KNaSb2O6 in R3 | DFT (PBE) | transverse acoustic velocity v_T in polycrystalline form 2.553 km s⁻¹ | θ_D from the mean sound velocity 339.4 K
IrPd in P4/mmm, No. 123 | DFT (PBE) | transverse acoustic velocity v_T in polycrystalline form 2.620 km s⁻¹ | θ_D from the mean sound velocity 355.1 K
SrPbS2O6 in Pm, No. 6 | SevenNet-l3i5 (machine-learned potential) | transverse acoustic velocity v_T in polycrystalline form 2.067 km s⁻¹ | θ_D from the mean sound velocity 276.8 K
GdErV2O8 in I-4m2, No. 119 | PET-OMat-S (machine-learned potential) | transverse acoustic velocity v_T in polycrystalline form 2.927 km s⁻¹ | θ_D from the mean sound velocity 407.1 K
ordered Al0.5In0.5Sb0.75As0.25 in Cmm2, No. 35 | DFT (PBEsol) | transverse acoustic velocity v_T in polycrystalline form 2.272 km s⁻¹ | θ_D from the mean sound velocity 242.3 K
TiTaNbAl9 in Cm | SevenNet-0 (machine-learned potential) | transverse acoustic velocity v_T in polycrystalline form 2.325 km s⁻¹ | θ_D from the mean sound velocity 310.9 K
ordered CaAs2.5P0.5 in Cm, No. 8 | PET-OMAD-S (machine-learned potential) | transverse acoustic velocity v_T in polycrystalline form 2.471 km s⁻¹ | θ_D from the mean sound velocity 292.6 K
ordered Cd0.25Mg0.75Te in Pm, No. 6 | DFT (PBEsol) | transverse acoustic velocity v_T in polycrystalline form 1.645 km s⁻¹ | θ_D from the mean sound velocity 170.9 K
ordered Mg0.5Zn2.5Ga0.5Al1.5O6 in Cm, No. 8 | MACE-MPA-0 (machine-learned potential) | transverse acoustic velocity v_T in polycrystalline form 3.317 km s⁻¹ | θ_D from the mean sound velocity 498.4 K
ordered Mg0.125Cd0.125Zn0.75O in Cm, No. 8 | MACE-MPA-0 (machine-learned potential) | transverse acoustic velocity v_T in polycrystalline form 2.560 km s⁻¹ | θ_D from the mean sound velocity 366.4 K
InAl2P2As in Imm2, No. 44 | DFT (PBEsol) | transverse acoustic velocity v_T in polycrystalline form 3.220 km s⁻¹ | θ_D from the mean sound velocity 377.2 K
MgZnSnO4 in Imma | MACE-MPA-0 (machine-learned potential) | transverse acoustic velocity v_T in polycrystalline form 3.275 km s⁻¹ | θ_D from the mean sound velocity 480.1 K
AlNbO4 in Pbcn | r2SCAN+rVV10 | transverse acoustic velocity v_T in polycrystalline form 4.922 km s⁻¹ | θ_D from the mean sound velocity 759.5 K
Y2AgAuTi4O12 in Pm | DFT (PBEsol) | transverse acoustic velocity v_T in polycrystalline form 2.067 km s⁻¹ | θ_D from the mean sound velocity 306.2 K
SrAgAu4 in Cmmm, No. 65 | PET-OMAD-S (machine-learned potential) | transverse acoustic velocity v_T in polycrystalline form 1.571 km s⁻¹ | θ_D from the mean sound velocity 191.8 K
ordered Ta0.5Nb0.5WSi4 in P-1, No. 2 | r2SCAN meta-GGA | transverse acoustic velocity v_T in polycrystalline form 4.530 km s⁻¹ | θ_D from the mean sound velocity 616.3 K